DFT results

Q: What does HSE06 ΔSCF give for a Ge atom (bonded to 3 Si at 2.40 to 2.54 Å; 2.1 Å from the defect's centre; 2.1 Å into the Si0.5Ge0.5 from the interface) at a Si vacancy (charge 0; 0.7 Å into the Si0.5Ge0.5 from the interface) in a stack of coherent epitaxial Si<sub>0.5</sub>Ge<sub>0.5</sub> film on Si(001) (remark: atoms' shifts narrowly missed their lab check; one small model of the interface)?
A: The Ge 2p CLS vs. the mean BE in the defect-free Si<sub>0.5</sub>Ge<sub>0.5</sub> interior is -0.10 eV.

Task: estimate the PBEsol ΔSCF on r²SCAN geometries result for a Ga-vacancy complex in germanium (Ge) (at the measured lattice, charge -3, atom: Ge with 1 Ga at 2.42 Å and 3 Ge at 2.44 to 2.47 Å, 2.4 Å from the defect) (remark: such values missed their lab check; one k-point can split like atoms by about 0.3 eV; less sure, as charge may have moved towards the hole).
Answer: ΔE<sub>B</sub>(Ge 2p) relative to the perfect crystal -0.70 eV

Q: What does HSE06 ΔSCF give for a Ge atom (bonded to 3 Ge at 2.53 to 2.62 Å; 0.0 Å from the defect's centre; 1.1 Å into the Ge from the interface) at a Ge dangling bond (backed by three Ge) (charge -1; 1.1 Å into the Ge from the interface) in a stack of GeO2 on Ge(001) (remark: atoms' shifts narrowly missed their lab check; one small model of the interface)?
A: The ΔE<sub>B</sub>(Ge 2p) relative to the same atom in the defect-free system is -0.91 eV.